Computed values

Formula & Space group & Case & Functional & Remark & Result \\
\hline
SnGe & P63mc & (10-10) surface, 3.7 Å film, hydrogen-capped & DFT-r2SCAN & - & EA 3.4 eV \\
Ge3Si3N8 & R3 & neutral Ge-on-Si antisite, 28-atom cell, from the pure elements & MACE-MPA-0 (machine-learned potential) & - & formation energy E_f 2.3 eV \\
SnSiGe2 & P3m1, no. 156 & - & PET-OMAD-S (machine-learned potential) & - & V/N 25 Å³/atom \\
LuNi2B2C(100) slab & I4/mmm, no. 139 & 6.9 Å thick & DFT-PBEsol & doubtful: it includes the strain energy of another functional's geometry & E_surf 2.5 J m-2 \\